## 5-layer MoSe$_2$ film, AbA–CaC–BcB–CaC–AbA stacked from the bottom, sites lettered from the bottom, anions in capitals
optB86b-vdW results
remark: not checked against measurements
mean electrostatic potential at layer 2's atoms minus layer 1's (from the bottom): 59.9 mV
mean electrostatic potential at layer 3's atoms minus layer 2's (from the bottom): 50.3 mV
mean electrostatic potential at layer 4's atoms minus layer 3's (from the bottom): -50.3 mV
mean electrostatic potential at layer 5's atoms minus layer 4's (from the bottom): -59.9 mV